Calculated properties

## TiSi3O8 in Cmmm
PBEsol results
directionally averaged hole effective mass (harmonic mean): 1.496 m₀

## SnTiS4, freestanding sheet
r2SCAN results
E_vac − E_CBM: 6.37 eV

## SnPbBr2I2 in R3m
r2SCAN+rVV10 results
calculated minimum vertical band gap: 2.391 eV

## YAlInN3 in P3m1
PBE0@PBE results
calculated minimum vertical band gap: 3.847 eV